DFT results

| Crystal | Symmetry | System | Theory | Remark | Result |
|---|---|---|---|---|---|
| LaPdAs2 | Cmcm | (001) surface, ending in LaPdAs2 over LaPdAs2 | DFT (r2SCAN) | - | work function 3.88 eV |
| trigonal SeSn3Te2(0001) surface | #164 | terminated by a half layer of Sn, with Te, Sn and Se beneath | r²SCAN+rVV10 | - | isotropic surface stress f (tensile positive) 0.4 N/m |
| tetragonal As2La3N3Ni2(001) surface | #139 | LaN-terminated, with N beneath and, on the other side, N-terminated, with La beneath | DFT (r2SCAN) | - | average surface energy 0.93 J/m2; tensile surface stress averaged over both faces and all in-plane directions 2.2 N/m |
| monoclinic Al4Gd4O11(010) surface | #6 | terminated by a half layer of Gd2O, with 2 O beneath | DFT (r2SCAN) | - | outward displacement of the outermost Gd atoms relative to the slab centre -0.21 Å; outward displacement of the outermost O atoms relative to the slab centre 0.06 Å |
| orthorhombic AlNOZn | #26 | silicon dopant on an aluminum site, assuming phase equilibrium with the bulk decomposition products | r²SCAN with HSE06 band edges | - | ΔE_f(q = +1) with the Fermi energy at the VBM -1.15 eV; ΔE_f(q = 0) with the Fermi energy at the VBM 2.25 eV |
| orthorhombic O4SnSr2 | #64 | tin antisite on the strontium site | r²SCAN with HSE06 band edges | further charges may be stable | E(+2/0) - E_VBM 2.41 eV; E_CBM - E(+2/0) 2.19 eV |
| rhombohedral La3O6Y | #148 | neutral lanthanum vacancy, La-rich regime | DFT (r2SCAN) | - | unrelaxed defect formation energy 14.99 eV; variation of the total magnetic moment 1 μB |
| orthorhombic Ba2F6Zn(311) surface | #64 | terminated by a half layer of F, with 2 F and 2 F beneath | DFT (r2SCAN) | - | unoccupied surface-state depth (E_c − E_ss) 0.11 eV; isotropic surface stress f (tensile positive) 0.4 N/m |